Calculated properties

revPBE run on Hg2TeSe (space group P-4m2) (remark: doubtful: it includes the strain energy of another functional's geometry) finished: energy of mixing ΔE_mix (reference states: HgSe and HgTe, both in space group F-43m) = 9.820 meV/atom